Computed values

compound; symmetry; functional; volume [Å³ per atom]
tetragonal intermetallic Nb3Ru4Al; #139; GGA-PBEsol; 14.9